With HSE06 hybrid DFT, we obtain for substitutional sodium (Na<sub>Ge</sub>) in diamond-cubic germanium (charge -3, Na relaxed off the site, like an interstitial beside a vacancy) (remark: from a small supercell, whose images affect the defect strongly; rough, as an atom is too loosely held to be harmonic) a k<sub>stretch</sub>(Na–Ge) for the Ge closest to Na among those adjacent to it or to its initial site of 2.6 eV/Å², a longitudinal force constant between Na and the 2nd nearest of the Ge atoms neighboring it or its starting site of 2.9 eV/Å², a stretching constant k(Na–Ge) for the 3rd–4th nearest Ge among atoms neighboring Na or its starting site of 2.5 eV/Å², a stretching constant k(Na–Ge) for the 5th–6th nearest Ge among atoms neighboring Na or its starting site of 0.7 eV/Å² and a longitudinal spring constant between sodium and its 7th nearest germanium atom among the neighbors of its relaxed and initial positions of 0.6 eV/Å².